compound, symmetry, theory, theoretical bandgap [eV], lab value
K3Ca2NpO6, C2/m, HSE06 hybrid DFT, 3.1, -
Ni₂Co₃Te₃O₁₆, Cm, HSE06 hybrid DFT, 1.2, -
PbCo₂SbO₆, R3, HSE06 hybrid DFT, 3.6, -
Tl₃Cu₂F₇, I4/mmm, r2SCAN meta-GGA, 0.0, -
PaHCl, R-3m, HSE06 hybrid DFT, 0.0, -
β′-molybdenum trioxide, -, GW (G0W0 from r²SCAN), 3.1, MoO3 (Pnma): band gap = 2.9 eV (direct)
Yb₃TaO₆, C2/m, HSE06 hybrid DFT, 1.0, -
Y2ZnSi3, Imm2, r2SCAN meta-GGA, 0.0, -
BaSnSb₂, I4/mcm, HSE06 hybrid DFT, 0.0, -
Ag2CuAlF6, C2/m, HSE06 hybrid DFT, 3.0, -
Eu₂Si, Pnma, HSE06 hybrid DFT, 0.0, -
Mn2FeF8, I-42m, r²SCAN+U, 0.0, -
Cs2TlBiO4, I-4, HSE06 hybrid DFT, 1.7, -
Zr₂RuPt₃Si₄, P4̄m2, HSE06 hybrid DFT, 0.0, -
Cs₂Cu₂ZrS₄, C222, r²SCAN+rVV10, 2.2, -
C16H12CoO6, P21/c, HSE06 hybrid DFT, 3.2, -
Co₂TeO₃, C2/c, HSE06 hybrid DFT, 1.2, -
CeHPo, P6̄m2, HSE06 hybrid DFT, 2.2, -
CsUTiTe₅, Pmma, HSE06 hybrid DFT, 0.0, -
Li₃Mn₂HfSe₆, C2/m, HSE06 hybrid DFT, 0.0, -
CaScGa3, Cmcm, r2SCAN meta-GGA, 0.0, -
Sr2CuO2(CO3), I-42m, HSE06 hybrid DFT, 2.6, -
niobium oxide dibromide (NbOBr₂), C2, HSE06 hybrid DFT, 1.8, -
Th2PaPuSe4, P2/m, HSE06 hybrid DFT, 0.0, -